Calculated properties

Hf₂SnGeO₈ (space group I4̄m2, No. 119) by mBEEF (remark: doubtful: it includes the strain energy of another functional's geometry) => energy of mixing from HfGeO4 and HfSnO4 in the I41/amd structure 11.69 meV/atom
Ge2PtSe2Te2 (space group C2/m), sheet, 3 layers by LDA => ionization energy 5.38 eV
Mg₂La₃Ga₉ (space group C2/m, No. 12), neutral antisite Mg on the Ga sublattice (MgGa) (3-fold site), 28-atom cell by r²SCAN+SOC => density of states within about 0.4 eV of the Fermi level 0.360 states/eV per atom
Ca₂HFCl₂ (space group P4̄m2, No. 115) by SevenNet-0+D3(BJ) (machine-learned potential) => elastic constant C44 35.55 GPa, Poisson's ratio (Hill average) 0.285, longitudinal speed of sound in a polycrystal 5.829 km/s, transverse speed of sound in a polycrystal 3.196 km/s, elastic Debye temperature 415.2 K